According to DFT-r2SCAN, a mercury dopant on an aluminum site (4-fold site) in Ba3Sr2Al5Sn in #187 (1/20 substitution) has a density of states within about 0.4 eV of the Fermi level of 0.400 states/eV per atom.

At the vdW-DF-C09 level, a neutral missing selenium atom (6-fold site) in Sn3Se4 in #166 (supercell of 28 atoms) shows a density of states within about 0.4 eV of the Fermi level of 0.429 states/eV per atom.